DFT results

* Zr₂PtAl₃ in R-3m, no. 166: r²SCAN C11 263 GPa, C12 79.0 GPa, C13 87.7 GPa, C33 279 GPa, C44 96.7 GPa, C14 -2.1 GPa
* KSmHP3O10 in P-1: r²SCAN C24 11.2 GPa, C25 3.4 GPa, C26 0.2 GPa, C34 12.2 GPa, C35 2.9 GPa, C36 5.8 GPa
* TmZn₃ in Pnma, no. 62: r²SCAN C11 123 GPa, C12 61.6 GPa, C13 65.4 GPa, C22 158 GPa, C23 48.6 GPa, C33 145 GPa
* La₄Ti₃O₁₂ in P-1, no. 2: r²SCAN C11 238 GPa, C12 89.0 GPa, C13 98.6 GPa, C22 166 GPa, C23 83.9 GPa, C33 248 GPa